Computed values

Q: What does PBEsol, harmonic give for NaSrP in P63/mmc (element: Sr)?
A: The minimum PBEsol ω_opt at Γ (< 0 if imaginary) is -54 cm^-1, the PBEsol maximum zone-center phonon frequency without the nonanalytic term is 285 cm^-1, the min ω_ph(q) over cell-doubling q (PBEsol, < 0 if imaginary) is -69 cm^-1, the PBEsol frequency of the most unstable phonon mode (negative, or 0 if no mode is unstable) is -69 cm^-1 and the PBEsol highest phonon frequency ω_max is 322 cm^-1.

Q: What does r2SCAN+U give for Cr2TlF6 in C2, monoclinic?
A: The average volume per atom is 17.3 A^3/atom.

Task: estimate the r2SCAN+rVV10 result for PaAgSe3 in R3c, rhombohedral.
Answer: heat of formation -1.04 eV/atom

Q: What does r2SCAN give for Ga2LaGe2 in I4/mmm, tetragonal (spin-paired calculation)?
A: The average volume per atom is 21.4 A^3/atom.

Q: What does HSE06 give for SnLu2SrO6 in P2_1, monoclinic?
A: The theoretical lowest direct bandgap is 5.57 eV.

Q: What does HSEsol give for Sn2InCl5 in P2_1/c, monoclinic?
A: The heat of formation is -1.00 eV/atom.

Q: What does r2SCAN+rVV10 give for Zr2CCl2 in R-3m, rhombohedral?
A: The heat of formation is -1.74 eV/atom.

Q: What does PBEsol give for Cu3NaS2 in P-42m, tetragonal (compare: mixture)?
A: The V_0 (PBEsol) is 20.54 A^3/atom and the E_f (PBEsol) is -0.366 eV/atom.

Task: estimate the r2SCAN+rVV10 result for In3AgAs2Te2 in P-4m2, tetragonal.
Answer: heat of formation -0.33 eV/atom

Task: estimate the r2SCAN result for MoYF6 in Fm-3m, cubic.
Answer: maximum atomic magnetic moment μ_max 1.72 μB, μ_0M_s 0.00 T and energy of the lowest non-ferromagnetic order relative to the ferromagnetic state -3 meV per magnetic atom

Q: What does r2SCAN+rVV10 give for Rb2PtCl4 in P4/mmm?
A: The heat of formation is -1.62 eV/atom.

Task: estimate the r2SCAN+U result for Ni3Tl2K2Cl10 in I4/mmm, tetragonal.
Answer: average volume per atom 23.9 A^3/atom

Q: What does r2SCAN give for La4PbI5 in C2/m, monoclinic?
A: The calculated density is 5.62 g/cm^3, the energy relative to competing phases is 14 meV atom⁻¹, the cohesive energy (E_coh) is 3.92 eV/atom and the N(E_F) is 0.56 per eV per atom.

Q: What does r2SCAN+rVV10 give for Ti4Ta5C8F2 in P-3m1?
A: The calculated density is 9.60 g/cm^3, the energy relative to competing phases is 28 meV atom⁻¹, the cohesive energy (E_coh) is 7.82 eV/atom and the N(E_F) is 0.28 per eV per atom.

Task: estimate the r2SCAN+U result for Fe3BO6 in Pnma, orthorhombic.
Answer: maximum atomic magnetic moment μ_max 3.89 μB, μ_0M_s 0.00 T and energy of the lowest non-ferromagnetic order relative to the ferromagnetic state -199 meV per magnetic atom

Q: What does r2SCAN give for PtRhYSi2 in P4/nmm, tetragonal?
A: The calculated density is 8.79 g/cm^3, the cohesive energy (E_coh) is 6.12 eV/atom and the N(E_F) is 0.296 per eV per atom.